According to r2SCAN meta-GGA, ordered MnSe0.75Te0.25 (Pmm2) (uniaxial [100] strain of -1.2%) has a largest single-site spin moment (m_max) of 4.282 μB.

As measured, Sn (I4/mmm) has a bulk modulus of 56.65 GPa (body-centered tetragonal, high-pressure phase, extrapolated to zero pressure, diamond anvil XRD). At the revPBE level, bct Sn (I4/mmm) shows a bulk modulus B0 of 44 GPa.

When AlP (F-43m) is measured, the band gap is 2.43 eV (zincblende, 300 K, indirect). At the DFT-LDA level, zinc-blende AlP (F-43m) shows a calculated E_gap of 1.50 eV.

According to WC, a 2D slab of ReMoSe4 has a density of electronic states g(E) within roughly 0.2 eV on either side of the Fermi level of 0.416 states/eV per atom.

At the DFT (PBE) level, ordered Mg0.5Zn0.5Se (P3m1) shows a calculated E_gap of 1.56 eV.

According to HSE06 hybrid DFT, GaScO3 (P63/mmc) (-1.2% (11-20) biaxial strain) has a calculated E_gap of 4.82 eV.

According to GFN1-xTB (tight binding), TaSi5C6 (P3m1) (+2% biaxial strain in the (0001) plane) has a calculated E_gap of 0.00 eV.

According to Stillinger-Weber (force field), HgZn2SeTe2 (P3m1) has a bulk modulus B0 of 54 GPa.

At the PET-OMAD-S (machine-learned potential) level, ordered Ni3Ge0.5Si0.5 (P4/mmm) (-3% equibiaxial strain in (001), other strain components zero) shows a ΔE vs. the undeformed cell of 31.84 meV per atom and an avg. in-plane stress (+ = tension) of -17.15 GPa.

According to MS2, ordered MoS1.5Te0.5 (P3m1) (uniaxial [0001] strain of -1.5%) has a calculated minimum direct band gap of 0.901 eV.

At the HSE06 hybrid DFT level, a 2D slab of ordered Ge0.5Sn0.5Se2 (biaxially strained in plane by +1.6%) shows an E_vac − E_CBM of 5.35 eV.

At the EAM (force field) level, Al6CuNi (P-6m2) shows a volume of 16.7 Å³/atom.

According to DFT (PBE), Ti2TaHfO8 (P-4m2) has a net magnetization of 0.08 μ_B/atom.

At the MACE-MPA-0 (machine-learned potential) level, Co5AgCu2 (Pm) (-0.8% biaxial strain in the (100) plane) shows a ΔE vs. the undeformed cell of 1.254 meV per atom and an avg. in-plane stress (+ = tension) of -2.090 GPa.

According to r2SCAN0, ordered Sc0.5Ga0.5N (R-3m) has a calculated E_gap of 3.68 eV.

According to DFT (PBEsol), In6P2As3Sb (P3m1) (+3% (0001) biaxial strain) has a volume of 23.2 Å³/atom.

At the CHGNet 0.3.0 (machine-learned potential) level, NiPt5Si3 (Amm2) (-3% equibiaxial strain in (001), other strain components zero) (remark: doubtful: it relaxed to a cell whose proportions differ from the given one's by over 8%) shows a ΔE vs. the undeformed cell of 35.93 meV per atom and an avg. in-plane stress (+ = tension) of -13.93 GPa.

At the HSE06@PBE level, a 2D slab of GeAsSe (+2% in-plane uniaxial strain perpendicular to the shortest lattice vector, other dimensions fixed) shows a calculated minimum direct band gap of 2.437 eV.

According to SevenNet-l3i5 (machine-learned potential), Sr2AsF (P4/mmm) has a formation enthalpy of -2.16 eV per atom.

According to MACE-MPA-0 (machine-learned potential), AgCoRu2 (Pmmm) has a bulk modulus B0 of 177 GPa.

According to r2SCAN+D3(BJ), SnHgGeO (R3m) (remark: doubtful: it includes the strain energy of another functional's geometry) has a formation enthalpy of -0.21 eV per atom.

At the DFT (PBE) level, NiPdGeSi (Pm) shows a density of electronic states g(E) within roughly 0.2 eV on either side of the Fermi level of 0.255 states/eV per atom.

At the MACE-MPA-0 (machine-learned potential) level, CoFeB2 (I-4m2) (-2.25% equibiaxial strain in (001), other strain components zero) shows a ΔE vs. the undeformed cell of 13.88 meV per atom and an avg. in-plane stress (+ = tension) of -13.23 GPa.

At the DFT (PBE) level, Nb2O5 (Pbam) (+0.75% (010) biaxial strain) (remark: doubtful) shows a hole eff. mass (directional harmonic avg.) of 5.385 m_e.